According to LC-ωPBE, PbCd2SeTe2 [P3m1, trigonal] (external pressure of 2 GPa) has a calculated band gap of 4.91 eV.
At the PBEsol0 level, the ruthenium silver fluoride RuAgF6 [R-3, rhombohedral] (uniaxially strained by -1.2% along [0001]) shows a calculated band gap of 3.01 eV.
According to r2SCAN, ordered La2Hf0.5Zr0.5O5 [Amm2, orthorhombic] has a calculated band gap of 4.02 eV.
According to HSE06, the silver chloride Ag3Cl5 [C2/m, monoclinic] (uniaxially strained by +3% along [010], zero transverse strain) has a calculated band gap of 0.00 eV.
At the optB88-vdW level, the hafnium zirconium tin selenide HfZrSnSe6 [P3m1, trigonal] (external pressure of 0.5 GPa) shows a calculated band gap of 0.00 eV.
According to rev-vdW-DF2, AuAgBr5 [C2/m] (+0.8% biaxial strain in the (100) plane) has a calculated band gap of 0.00 eV.
At the HSE06 level, Hg2Cd4S3Se3 [P3m1, trigonal] (external pressure of 2 GPa) shows a calculated band gap of 1.04 eV.
Measurements on Au5Sn (R32) find a band gap of 0 eV (a metal, no gap). At the r2SCAN level, zeta′-Au5Sn shows a calculated band gap of 0.00 eV.